tetragonal Rb$_2$HgO$_2$ [I4/mmm, #139]; DD-r2SCANH with spin-orbit coupling; difference between the lowest direct and fundamental band gaps (E$_{dir}$ − E$_g$) in DD-r2SCANH 0.33 eV
monoclinic LaSbS$_3$ [P2$_1$/c, #14]; DD-r2SCANH with spin-orbit coupling; difference between the lowest direct and fundamental band gaps (E$_{dir}$ − E$_g$) in DD-r2SCANH 0.25 eV
monoclinic ScO$_2$ [C2/m, #12]; DD-r2SCANH; difference between the lowest direct and fundamental band gaps (E$_{dir}$ − E$_g$) in DD-r2SCANH 0.16 eV
monoclinic GeCN$_3$H$_6$I$_3$ [P2$_1$/c, #14]; DD-r2SCANH with spin-orbit coupling; difference between the lowest direct and fundamental band gaps (E$_{dir}$ − E$_g$) in DD-r2SCANH 0.06 eV
triclinic SrCa$_3$La$_2$Sb$_2$O$_{12}$ [P1, #1]; DD-r2SCANH with spin-orbit coupling; difference between the lowest direct and fundamental band gaps (E$_{dir}$ − E$_g$) in DD-r2SCANH 0.24 eV
tetragonal Ca$_3$Al$_2$O$_6$ [I4/mmm, #139]; DD-r2SCANH; difference between the lowest direct and fundamental band gaps (E$_{dir}$ − E$_g$) in DD-r2SCANH 0.15 eV
orthorhombic MgCd$_2$Se$_3$ [Imm2, #44]; DD-r2SCANH with spin-orbit coupling; difference between the lowest direct and fundamental band gaps (E$_{dir}$ − E$_g$) in DD-r2SCANH 0.00 eV
Au2S [Pn-3m]; DD-r2SCANH with spin-orbit coupling; difference between the lowest direct and fundamental band gaps (E$_{dir}$ − E$_g$) in DD-r2SCANH 0.00 eV